When chalcopyrite AgAlS2 (I-42d) is calculated with derived from HSE06, and from the study of self-trapping (r2SCAN, with the carrier's self-interaction removed), with any spin-orbit correction, the calculated conduction band minimum relative to the small hole polaron level, with any spin-orbit correction to Eg is 2.83 eV.
When Li2MgGeO4 (Pmn21) is calculated with derived from HSE06, and from the study of self-trapping (r2SCAN, with the carrier's self-interaction removed), with any spin-orbit correction, the calculated conduction band minimum relative to the small hole polaron level, with any spin-orbit correction to Eg is 3.67 eV.
When magnesium oxide (MgO) (Fm-3m, #225) is calculated with derived from HSE06, and from the study of self-trapping (r2SCAN+rVV10, with the carrier's self-interaction removed), with any spin-orbit correction, the calculated conduction band minimum relative to the small hole polaron level, with any spin-orbit correction to Eg is 5.55 eV.
When clinopyroxene ZnCaGe2O6 is calculated with derived from HSE06, and from the study of self-trapping (r2SCAN, with the carrier's self-interaction removed), with any spin-orbit correction, the calculated conduction band minimum relative to the small hole polaron level, with any spin-orbit correction to Eg is 3.33 eV.
When neodymium tungstate (Nd2W3O12) (C2/c, #15) is calculated with derived from HSE06, and from the study of self-trapping (r2SCAN, with the carrier's self-interaction removed), with any spin-orbit correction (remark: 4f levels left out), the calculated conduction band minimum relative to the small hole polaron level, with any spin-orbit correction to Eg is 2.64 eV.
When Sr3Ga2O6 (R3c) is calculated with derived from HSE06, and from the study of self-trapping (r2SCAN, with the carrier's self-interaction removed), with any spin-orbit correction, the calculated conduction band minimum relative to the small hole polaron level, with any spin-orbit correction to Eg is 2.47 eV.
When CdLi2GeO4 (Pmn2_1, #31) is calculated with derived from HSE06, and from the study of self-trapping (r2SCAN, with the carrier's self-interaction removed), with any spin-orbit correction, the calculated conduction band minimum relative to the small hole polaron level, with any spin-orbit correction to Eg is 2.03 eV.
When the cesium copper oxide CsCuO (I4/mmm, #139) is calculated with derived from HSE06, and from the study of self-trapping (r2SCAN+rVV10, with the carrier's self-interaction removed), with any spin-orbit correction, the calculated conduction band minimum relative to the small hole polaron level, with any spin-orbit correction to Eg is 1.84 eV.
We ran derived from HSE06, and from the study of self-trapping (r2SCAN, with the carrier's self-interaction removed), with any spin-orbit correction on lithium calcium germanate (Li2CaGeO4) (I-42m, #121) and found that its calculated conduction band minimum relative to the small hole polaron level, with any spin-orbit correction to Eg is 4.08 eV.
When ferroelectric lithium tantalate is calculated with derived from HSE06, and from the study of self-trapping (r2SCAN, with the carrier's self-interaction removed), with any spin-orbit correction, the calculated conduction band minimum relative to the small hole polaron level, with any spin-orbit correction to Eg is 3.09 eV.
We ran derived from HSE06, and from the study of self-trapping (r2SCAN, with the carrier's self-interaction removed), with any spin-orbit correction on the calcium bismuth tantalum oxide CaBiTaO5 (P1, #1) and found that its calculated conduction band minimum relative to the small hole polaron level, with any spin-orbit correction to Eg is 2.51 eV.
We ran derived from HSE06, and from the study of self-trapping (r2SCAN+rVV10, with the carrier's self-interaction removed), with any spin-orbit correction on α-zinc pyrovanadate and found that its calculated conduction band minimum relative to the small hole polaron level, with any spin-orbit correction to Eg is 3.41 eV.
We ran derived from HSE06, and from the study of self-trapping (r2SCAN, with the carrier's self-interaction removed), with any spin-orbit correction on cristobalite-type boron phosphate (I-4, #82) and found that its calculated conduction band minimum relative to the small hole polaron level, with any spin-orbit correction to Eg is 6.98 eV.
We ran derived from HSE06, and from the study of self-trapping (r2SCAN, with the carrier's self-interaction removed), with any spin-orbit correction on the barium magnesium oxide BaMg2O3 (Cmc2_1, #36) and found that its calculated conduction band minimum relative to the small hole polaron level, with any spin-orbit correction to Eg is 3.55 eV.
We ran derived from HSE06, and from the study of self-trapping (r2SCAN, with the carrier's self-interaction removed), with any spin-orbit correction on β-lithium arsenate and found that its calculated conduction band minimum relative to the small hole polaron level, with any spin-orbit correction to Eg is 4.18 eV.
We ran derived from HSE06, and from the study of self-trapping (r2SCAN+rVV10, with the carrier's self-interaction removed), with any spin-orbit correction on WTeO6 (P2_1/c, #14) and found that its calculated conduction band minimum relative to the small hole polaron level, with any spin-orbit correction to Eg is 1.71 eV.
We ran derived from HSE06, and from the study of self-trapping (r2SCAN, with the carrier's self-interaction removed), with any spin-orbit correction on Al2Si2O7 (C2/c, #15) and found that its calculated conduction band minimum relative to the small hole polaron level, with any spin-orbit correction to Eg is 4.70 eV.
We ran derived from HSE06, and from the study of self-trapping (r2SCAN, with the carrier's self-interaction removed), with any spin-orbit correction on TaBO4 (I41/amd) and found that its calculated conduction band minimum relative to the small hole polaron level, with any spin-orbit correction to Eg is 4.24 eV.
We ran derived from HSE06, and from the study of self-trapping (r2SCAN, with the carrier's self-interaction removed), with any spin-orbit correction on Rb2MgZnF6 (Fm-3m) and found that its calculated conduction band minimum relative to the small hole polaron level, with any spin-orbit correction to Eg is 4.67 eV.
When NaKGeO3 (Pna2_1, #33) is calculated with derived from HSE06, and from the study of self-trapping (r2SCAN, with the carrier's self-interaction removed), with any spin-orbit correction, the calculated conduction band minimum relative to the small hole polaron level, with any spin-orbit correction to Eg is 2.81 eV.